- NbP (space group I41md), +1.5% biaxial strain in the (110) plane: SevenNet-0 (machine-learned potential) energy relative to the unstrained cell 6.257 meV/atom, mean in-plane stress, positive in tension 3.991 GPa
- ordered Mg0.5Zn0.5Te (space group P3m1): PBE+D3(BJ) electron effective mass 0.11 m_e
- hexagonal WN (space group P-6m2): PBEsol elastic constant C13 283.8 GPa, elastic constant C33 752.6 GPa, elastic constant C44 127.6 GPa, Poisson's ratio (Hill average) 0.305, longitudinal speed of sound in a polycrystal 6.317 km/s, transverse speed of sound in a polycrystal 3.343 km/s
- Mg3Hg3Zn2Se8 (space group Cmm2): PBEsol (remark: without LO-TO splitting) highest zone-center phonon 302 cm-1
- VZrSSe3 (space group P3m1): rev-vdW-DF2 formation energy -1.04 eV/atom
- Sn4Se5S3 (space group Cm), -1% uniaxial strain along [100]: HSE06@PBE calculated smallest direct gap 1.067 eV
- In5PAs4 (space group I-4m2): PBE0 calculated band gap 0.83 eV
- Pb7S2Se5 (space group C2/m): PBEsol mean distance from the Pb site to its 6 nearest neighbours 3.019 Å
- ordered In0.2Al0.8N (space group R-3m), -2.25% biaxial strain in the (0001) plane, other dimensions held: PBEsol (remark: without LO-TO splitting) highest zone-center phonon 829 cm-1
- SiP2O7 (space group P6_3/m): HSE06@PBE calculated smallest direct gap 8.129 eV
- CsRb2CoF5 (space group P4/mbm): PBE+U largest spin moment on one atom 2.730 μB
- PtNiGeSi (space group Pm), -1.2% biaxial strain in the (001) plane: PBE density of states within about 0.2 eV of the Fermi level 0.376 states/eV per atom, energy relative to the unstrained cell 3.128 meV/atom, mean in-plane stress, positive in tension -2.859 GPa
- NaCdSb (space group Pnma), +1.6% biaxial strain in the (001) plane, other dimensions held: PBEsol energy relative to the unstrained cell 2.230 meV/atom, mean in-plane stress, positive in tension 1.059 GPa
- Ga2InBAs4 (space group Pm), +3.6% biaxial strain in the (001) plane: PBEsol energy relative to the unstrained cell 25.28 meV/atom, mean in-plane stress, positive in tension 4.961 GPa
- CdZnSn2Sb4 (space group I-4), -2% uniaxial strain along [100]: MACE-MPA-0 (machine-learned potential) volume 33.9 Å³/atom
- MgCdHf2O6 (space group R3): SevenNet-l3i5+D3(BJ) (machine-learned potential) (remark: without LO-TO splitting) highest zone-center phonon 660 cm-1